## low-density amorphous InGaZnO4 (5.24 g/cm³), In atom (neighbours O at 2.12, 2.15, 2.16 and 2.25 Å; H at 1.86 Å; nearest metal Zn at 2.97 Å; 1.86 Å from the defect) at an O vacancy holding one H (charge +1; as H on metal; the missing O was bonded to 2 In and 1 Zn; nearest metals In at 2.0 Å, In at 2.1 Å, Zn at 2.2 Å, Zn at 3.1 Å and Ga at 3.2 Å)
HSE06 on r²SCAN geometries results
remark: such values missed their lab check, which had only other elements; a learned potential made the glass
C_Q (e²qQ/h) of ¹¹⁵In: 230 MHz
ηQ: 0.18